Computed values

Within r²SCAN+D3(BJ), zinc silicon nitride (ZnSiN2) [P-6m2] (pressurized to 6 GPa) is found to have a volumetric change of -4.552 %.
B2 PtMn [Pm-3m] was studied in r2SCAN (remark: not the ground state), where its magnetization M equals 2.29 μB per atom.
CrAgF3 [I4/mcm] (spins antiparallel between neighbouring (101) planes) was studied in LDA, where its electronic density of states near the Fermi level (within about 0.2 eV) equals 0.318 states/eV per atom, its degree of spin polarisation around E_F equals -66.89 %, its largest local magnetic moment (spin contribution) equals 3.736 μ_B and its energy referenced to the state obtained from a ferromagnetic (FM) initial guess equals 167.1 meV per Cr atom.
SnCs4S4 [P-43m] was studied in PBE, where its cell parameter a equals 7.125 angstrom, its crystal density equals 3.574 g/cc and its mean NN distance equals 2.930 angstrom.
Within r²SCAN+D3(BJ), VMo2WS8 [Imm2] (+0.75% shear deformation between [001] and [010]) is found to have a mean NN distance of 2.378 angstrom, a shortest W–neighbor distance in the first coordination shell of 2.376 angstrom and a maximum first-shell bond length around tungsten of 2.395 angstrom.
Within PET-OMAD-S (machine-learned potential), Ti2NbHfSi4 [Pmmm] is found to have a bulk modulus of 138 GPa.
Within HSE06, a 2D slab of MoSSe (remark: doubtful) is found to have a VBM depth below vacuum of 5.69 eV.
Within PBE, ordered Sn0.5Ge0.5Se2 [I-4] (-0.75% (001) biaxial strain) is found to have a directional harmonic mean hole mass ⟨1/m_h*⟩⁻¹ of 0.485 m_e, a ΔE vs. the undeformed cell of 0.143 meV per atom and a half-trace of the in-plane stress tensor (compression negative) of -0.074 GPa.